Calculated properties

r²SCAN predicts that Mg₅Pd₄Ga (P4/mmm) has a bulk modulus of 90 GPa.
r²SCAN predicts that Ba₈RhPd₃ (C222) has a bulk modulus of 15 GPa.
r²SCAN+rVV10 predicts that Sb₃AsS₆ (P2₁/m) has a bulk modulus of 26 GPa.
r²SCAN predicts that MnIr₄Ga₃ (Pmmm) has a bulk modulus of 240 GPa.
r²SCAN+rVV10 predicts that CsMo₆Te₇ (R3̄) has a bulk modulus of 35 GPa.
r²SCAN gives TiTa(PO₄)₃ (R3c) a bulk modulus of 101 GPa.
r²SCAN predicts that ZrSb₄O₁₂ (I4/mmm) has a bulk modulus of 163 GPa.
r²SCAN gives TbNiAl (P-62m) a bulk modulus of 98 GPa.
r²SCAN gives Sc₂Zr₃NbN₆ (C2/m) a bulk modulus of 254 GPa.
r²SCAN gives TaCuZn (I4mm) a bulk modulus of 165 GPa.
r²SCAN predicts that ZrMnNiSi2 (I-4m2) has a bulk modulus of 146 GPa.
r²SCAN gives Y₂CoRuAl (Imm2) a bulk modulus of 94 GPa.
r²SCAN predicts that CuGaRhS₄ (P4₁22) has a bulk modulus of 103 GPa.
r²SCAN+rVV10 gives rock-salt DySb a bulk modulus of 68 GPa.
r²SCAN predicts that LaNiGa6 (P4/mmm) has a bulk modulus of 90 GPa.
r²SCAN predicts that Y2MgIr4Ga3 (P-4m2) has a bulk modulus of 139 GPa.
r²SCAN predicts that SrCuZn₂Al (Imm2) has a bulk modulus of 62 GPa.
r²SCAN gives ScRhAgAu (Pmmm) a bulk modulus of 150 GPa.
r²SCAN gives La₂CuGe₃ (Fmmm) a bulk modulus of 83 GPa.
r²SCAN gives Ca2Ir2Ga (C2/c) a bulk modulus of 93 GPa.
r²SCAN gives ZrRhPdGa (I4̄m2) a bulk modulus of 179 GPa.
r²SCAN predicts that Sr8Mn2PtN8 (C2/m) has a bulk modulus of 68 GPa.
r²SCAN gives Ni5GaSi (P4/mmm) a bulk modulus of 197 GPa.
r²SCAN+U gives Sr₂WMoO₆ (P2₁/c) a bulk modulus of 171 GPa.
r²SCAN predicts that CaZn₃Al₄ (P4/mmm) has a bulk modulus of 72 GPa.
r²SCAN predicts that TiTa₆Nb₅ (Immm) has a bulk modulus of 183 GPa.
r²SCAN predicts that NiRh₂S₄ (Fd3̄m) has a bulk modulus of 106 GPa.
r²SCAN gives Zr2Ru3Al (P4/mmm) a bulk modulus of 200 GPa.
r²SCAN+rVV10 predicts that Y₃SbAs₂ (P3̄m1) has a bulk modulus of 77 GPa.
r²SCAN gives KAg(NO₃)₂ (P2₁/c) a bulk modulus of 26 GPa.
r²SCAN predicts that Ru₃Ir₅ (I4̄m2) has a bulk modulus of 364 GPa.
r²SCAN predicts that Sr₂Pt₆GaB (R3̄m) has a bulk modulus of 136 GPa.